At the DFT-PBEsol level, Co solute at the Σ9 (111)/(-1-15)[1-10] asymmetric tilt GB in fcc Cu (Γ = 1/1.00 atoms/nm²) (remark: the same calculation in r2SCAN missed its lab check) shows a segregation energy from a substitutional site in bulk Cu (negative if bound) (most stable site) of 0.06 eV.